Y₂ScAlO₆ [R3̄, No. 148]; MN15-L; 50th-percentile optical transition energy: 9.755 eV